rev-vdW-DF2//r2SCAN+rVV10 predicts that HfCl4 adsorbed on a full inhibitor layer of butanethiol (bound by BuSH → C4H9* + S* + ½ H2; 2.7 per nm²), less one molecule per cell, on pristine W(110) (in-plane cell area 1.48 nm²) (remark: not checked against measurements) has an adsorption energy of the intact molecule, negative when bound of -1.88 eV.

optB88-vdW//r2SCAN+rVV10 predicts that tetrakis(dimethylamido)hafnium adsorbed on a full inhibitor layer of C6H6 (bound by C6H6 → C6H6*; 2.5 per nm²) on bare Ru(0001) (1.57 nm² cell) (remark: not checked against measurements) has an adsorption energy of the intact molecule, negative when bound of -0.95 eV.

rev-vdW-DF2//r2SCAN+rVV10 predicts that Mo(CO)6 adsorbed on a full inhibitor layer of trimethoxy(phenyl)silane (bound by SiPh(OMe)3 + H* → SiC8H11O2* + CH4O; 2.1 per nm²), less one molecule per cell, on amorphous SiO2 surface with an OH density of 4.1 nm⁻² (in-plane cell area 1.45 nm²) (remark: not checked against measurements; one patch of a glass that a learned potential made; the reference layer relaxed to a lower form; the slab has a lower form) has an adsorption energy of the intact molecule, negative when bound of -0.66 eV.

optB88-vdW//r2SCAN+rVV10 gives 1-octanethiol adsorbed on pristine Cu(111) (in-plane cell area 1.48 nm²) (remark: not checked against measurements) an adsorption energy of the intact molecule, negative when bound of -1.46 eV.